Relaxed structures from a DFT study of these cases:
- cleavage on the (100) plane of SnO2 (P42/mnm); rutile-type structure
- the (100) surface of SnO2 (P42/mnm); rutile-type structure, cut between atomic planes 0.53 Å apart, with O outermost on both sides

They can include metastable forms, forms that only their symmetry keeps from distorting, and reference structures, such as a clean host or a free molecule. Many lattices were held, and may come from another functional. Learned potentials proposed many of the starting structures, and made any amorphous part.

A slab (16 O and 8 Sn atoms), relaxed in r2SCAN with the first 6 atoms held:
24
Lattice="3.2025 0 0 0 4.762 0 0 0 32.1" pbc="T T F"
O 1.601 0.924 13.926
Sn 0 0 14.85
O 1.601 3.838 15.774
O 0 1.457 16.307
Sn 1.601 2.381 17.231
O 0 3.305 18.155
O 1.601 1.367 6.144
Sn 1.601 2.391 7.666
O 0 3.387 8.465
O 1.601 0.976 9.206
Sn 0 0.006 10.077
O 1.601 3.772 10.93
O 0 1.421 11.564
Sn 1.601 2.372 12.464
O 0 3.322 13.363
O 1.601 0.941 18.718
Sn 0 4.753 19.616
O 1.601 3.802 20.516
O 0 1.391 21.15
Sn 1.601 2.387 22.004
O 0 3.357 22.875
O 1.601 1.006 23.616
Sn 0 0.01 24.414
O 0 3.748 25.937

A slab (16 O and 8 Sn atoms), relaxed in r2SCAN with the first 6 atoms held:
24
Lattice="3.2025 0 0 0 4.762 0 0 0 31" pbc="T T F"
O 0 1.457 13.393
Sn 1.601 2.381 14.317
O 0 3.305 15.241
O 1.601 0.924 15.774
Sn 0 0 16.698
O 1.601 3.838 17.622
O 1.61 0.667 6.115
Sn 0.008 0.063 7.148
O 1.609 3.712 8.008
O 0.006 1.409 8.664
Sn 1.607 2.381 9.554
O 0.005 3.318 10.466
O 1.605 0.932 11.02
Sn 0.003 0.001 11.935
O 1.604 3.835 12.857
O 3.2 1.454 18.159
Sn 1.598 2.382 19.08
O 3.198 3.313 19.996
O 1.596 0.937 20.549
Sn 3.196 0 21.461
O 1.594 3.79 22.351
O 3.195 1.331 23.007
Sn 1.592 2.444 23.867
O 3.194 3.048 24.9
